DFT results

formula & system & method & remark & result \\
\hline
N/Cl anion-codoped Pca21 ZrO$_2$, N on 1.56% and Cl on 1.56% of the anion sublattice & stress-free, Zr32O62NCl cell & GGA-PBEsol & not checked against measurements & calculated energy band gap (counting any defect levels) 3.6 eV \\
polar orthorhombic (Pca21) HfO2 with Si on 3.12% of the cation sites and Ce on 3.12% of the cation sites & stress-free, one quasi-random Hf30SiCeO64 cell & r2SCAN+rVV10 & not checked against measurements & calculated energy band gap (counting any defect levels) 2.3 eV \\
Ruddlesden-Popper Sr4Hf3O10 & (001) film at 0% biaxial strain, space group P21/c & r2SCAN+rVV10 & not checked against measurements; the Ruddlesden-Popper cell can't hold tilts that may lower it & calculated energy band gap 4.8 eV \\
zinc-blende-structured Al$_{0.75}$Sc$_{0.25}$N with 2.08 compensating cation vacancies per 100 cation sites and 2.08 compensating N vacancies per 100 N sites & stress-free, one quasi-random Al35Sc12N47 cell & DFT-LDA & the same calculation in HSE06 missed its lab check & calculated energy band gap (counting any defect levels) 0.7 eV \\
bilayer of BiTeBr (Te-Bi-Br from the bottom) in AbC BaC stacking & sites lettered from the bottom, anions in capitals & DFT-LDA & not checked against measurements & calculated energy band gap 1.0 eV \\
polar orthorhombic (Pca21) ZrO2 with Ti on 12.5% of the cation sites & (001) film at -2% biaxial strain, one quasi-random Zr28Ti4O64 cell, uniform polarization reversal through the tetragonal structure & HSE06 on r2SCAN+rVV10 geometries & - & calculated energy band gap (at the transition state) 4.7 eV \\
HfO$_2$:(Al,V) in the polar Pca2₁ phase, on 3.12% and 3.12% of cation sites respectively & stress-free, one quasi-random Hf30AlVO64 cell, uniform polarization reversal through the tetragonal structure & HSE06 on r2SCAN+rVV10 geometries & the tetragonal structure is distorted & calculated energy band gap (at the transition state) 3.6 eV \\